Calculated properties

MnNiAs [F-43m]
functional: SevenNet-0 (machine-learned potential)
longitudinal wave velocity of the polycrystalline aggregate: 4.177 km/s
shear sound speed (polycrystalline): 1.965 km/s
Debye temperature Θ_D from the average sound velocity: 270.2 K

Si
functional: r²SCAN
longitudinal wave velocity of the polycrystalline aggregate: 9.053 km/s
shear sound speed (polycrystalline): 5.471 km/s
Debye temperature Θ_D from the average sound velocity: 662.0 K
experiment: longitudinal speed of sound = 8.97 km/s, transverse speed of sound = 5.33 km/s, Debye temperature = 645 K (cubic, single crystal)

trigonal Si6SnGe5 [P31m, No. 157]
functional: GFN1-xTB (tight binding)
longitudinal wave velocity of the polycrystalline aggregate: 5.740 km/s
shear sound speed (polycrystalline): 3.085 km/s
Debye temperature Θ_D from the average sound velocity: 357.4 K

Sc3CuRu2 [P-3m1]
functional: PBE
longitudinal wave velocity of the polycrystalline aggregate: 5.453 km/s
shear sound speed (polycrystalline): 2.855 km/s
Debye temperature Θ_D from the average sound velocity: 371.7 K

RhCoAl2 [P4/mmm]
functional: PBE
longitudinal wave velocity of the polycrystalline aggregate: 6.800 km/s
shear sound speed (polycrystalline): 3.886 km/s
Debye temperature Θ_D from the average sound velocity: 552.6 K

orthorhombic BiBa2SbO4Cl2 [Amm2, No. 38]
functional: PBEsol
longitudinal wave velocity of the polycrystalline aggregate: 3.568 km/s
shear sound speed (polycrystalline): 1.948 km/s
Debye temperature Θ_D from the average sound velocity: 235.1 K

monoclinic GaAl2In2As4Sb [Cm, No. 8]
functional: PET-OMAD-S (machine-learned potential)
longitudinal wave velocity of the polycrystalline aggregate: 4.386 km/s
shear sound speed (polycrystalline): 2.410 km/s
Debye temperature Θ_D from the average sound velocity: 269.7 K

MgSiAsP [I212121]
functional: r2SCAN+rVV10
longitudinal wave velocity of the polycrystalline aggregate: 6.294 km/s
shear sound speed (polycrystalline): 3.377 km/s
Debye temperature Θ_D from the average sound velocity: 401.2 K

monoclinic AlGaIn3P2As3 [Cm, No. 8]
functional: PET-OMAD-S (machine-learned potential)
longitudinal wave velocity of the polycrystalline aggregate: 4.592 km/s
shear sound speed (polycrystalline): 2.501 km/s
Debye temperature Θ_D from the average sound velocity: 284.9 K

Ge5C3 [P-43m]
functional: LDA
longitudinal wave velocity of the polycrystalline aggregate: 6.859 km/s
shear sound speed (polycrystalline): 4.097 km/s
Debye temperature Θ_D from the average sound velocity: 559.2 K

monoclinic BiIn2Ag3O6 [C2/m, No. 12]
functional: PBE+D3
longitudinal wave velocity of the polycrystalline aggregate: 4.304 km/s
shear sound speed (polycrystalline): 1.726 km/s
Debye temperature Θ_D from the average sound velocity: 228.8 K

CrReO4 [P-43m]
functional: PBEsol
longitudinal wave velocity of the polycrystalline aggregate: 4.080 km/s
shear sound speed (polycrystalline): 1.518 km/s
Debye temperature Θ_D from the average sound velocity: 215.8 K